| Crystal | Symmetry | System | Theory | Nearest O–Si separation [angstrom] | Displacement of O from the ideal lattice site [angstrom] |
|---|---|---|---|---|---|
| orthorhombic NiSi (nickel monosilicide) | Pnma, #62 | arsenic–oxygen pair, where arsenic replaces silicon and oxygen is displaced from the center of a vacant nickel site,, MnP prototype, 96-site cell, pair distance d = 2.89 Å vs 2.39 Å between their ideal sites, no host neighbors in common, O 3-fold coordinated by Si | DFT (r2SCAN) | 1.74 | 1.14 |